formula & symmetry & system & method & remark & net magnetization [μB per atom] \\
\hline
tetragonal Mn6SiGeC2 & I-42m, tetragonal & +1% biaxial strain in the (001) plane & r²SCAN+rVV10 & - & 1.47 \\
Pt5Ni4Au & P4/mmm & - & DFT (PBEsol) & - & 0.40 \\
V5S8 & C2/m & +1.5% biaxial strain in the (100) plane & HSE06 hybrid DFT & - & 0.69 \\
cubic La2FeAlO6 (lanthanum iron aluminum oxide) & Fm-3m, cubic & - & DFT (PBEsol) & doubtful & 0.10 \\